Simulation summary

transition-state theory on optB88-vdW//r2SCAN+rVV10 (no better than guessing on published processes) gives the initial uptake of tetrakis(dimethylamido)molybdenum after the inhibitor (dimethylamino)trimethylsilane (100 Pa; a layer with a one-molecule gap in each cell wherever it stays) on TiN(100) (bare) versus OH-terminated a-SiO2 at 4.1 per nm² (precursor partial pressure 10 Pa) (remark: r2SCAN+rVV10 missed its lab check on sticking probabilities; first steps on ideal surfaces, not a film's selectivity; one patch of a glass that a learned potential made; the slab has a lower form; this approach missed its lab check on selectivity; uptake on SiO2 is rough; uptake on TiN(100) may be too high) a log10 of the uptake rate ratio, TiN(100) versus SiO2, 150 °C of 10.3 and a log10 of the uptake rate ratio, TiN(100) versus SiO2, 250 °C of 10.0.